At the BEEF-vdW level, Ga₂Cu₂Dy (I4/mmm) (at the lattice parameters of DyCu₂Si₂) shows an electron spin polarization in an energy window around EF of -68.15 % and a largest local spin magnetic moment μ_spin of 4.622 μB.
According to PBEsol, Al₂Co₃Ti₂ (R3m) (remark: doubtful: two programs disagree under PBEsol) has an electron spin polarization in an energy window around EF of -17.86 %.
At the PBEsol level, Cu2InO4 (I41/a) shows an electron spin polarization in an energy window around EF of 7.00 % and a largest local spin magnetic moment μ_spin of 0.066 μB.
At the PBEsol level, CdEu₂AsSb (Cmc2₁) shows an electron spin polarization in an energy window around EF of 97.53 % and a largest local spin magnetic moment μ_spin of 6.597 μB.
At the PBEsol level, Ru3CoAgAl4 (Fmm2) (+3.6% biaxial strain in the (001) plane, other dimensions held) shows an electron spin polarization in an energy window around EF of -41.71 %, a largest local spin magnetic moment μ_spin of 1.788 μB, an energy relative to the unstrained structure of 39.29 meV per atom and a mean biaxial stress (tension positive) of 11.82 GPa.
According to r2SCAN, CoInF₆ (R-3) has an electron spin polarization in an energy window around EF of -100 % and a largest local spin magnetic moment μ_spin of 3.244 μB.
According to r2SCAN, Fe₂TiB₄ (Immm) (at the lattice parameters of TiIr₂B₄) has an electron spin polarization in an energy window around EF of -21.83 % and a largest local spin magnetic moment μ_spin of 2.522 μB.
At the PBEsol level, WMnC₂ (P6₃/mmc) (at the lattice parameters of MnWN₂) (remark: doubtful) shows an electron spin polarization in an energy window around EF of 15.82 % and a largest local spin magnetic moment μ_spin of 0.413 μB.
According to PBEsol, CoFe₅MnGe (P2/m) ((100) in-plane biaxial strain of +1%) has an electron spin polarization in an energy window around EF of 2.49 %, a largest local spin magnetic moment μ_spin of 2.416 μB, an energy relative to the unstrained structure of 3.024 meV per atom and a mean biaxial stress (tension positive) of 4.233 GPa.
According to WC, Ni5AuIn2 (I4/mmm) (remark: doubtful) has an electron spin polarization in an energy window around EF of -18.55 %.
According to PBEsol, Ni₇Ta (Fm-3m) (uniaxially strained by +1.5% along [110]) (remark: doubtful) has an electron spin polarization in an energy window around EF of -20.42 % and a largest local spin magnetic moment μ_spin of 0.273 μB.
According to PBEsol, Ni₄Pt₄Mn₃ (Immm) ((001) in-plane biaxial strain of -1.5%) (remark: not the ground state; doubtful: the cells may be in different spin or electronic states, so their differences needn't come from the stated change) has an electron spin polarization in an energy window around EF of 30.37 %.